Computed values

formula, space group, method, excess of the least direct gap over the band gap by DD-r2SCANH [eV]
Cs1 P1 S2 Se2 Sr1, Pnma, DD-r2SCANH with spin-orbit coupling, 0.06
O6 Sb1 Sr2 Ta1, P21/c, DD-r2SCANH with spin-orbit coupling, 0.07
Cl1 I1 Zn1, I212121, DD-r2SCANH with spin-orbit coupling, 0.00
Rb3MoO3F3, R3, DD-r2SCANH with spin-orbit coupling, 0.00
Cl6 Kr2 Na1 Pa1, P312, DD-r2SCANH with spin-orbit coupling, 0.00
ordered Hf0.75Ti0.25O2, I-42m, DD-r2SCANH with spin-orbit coupling, 0.17
GaSeI, Pmn21, DD-r2SCANH with spin-orbit coupling, 0.00
AgPb2InS4, C2/m, DD-r2SCANH with spin-orbit coupling, 0.42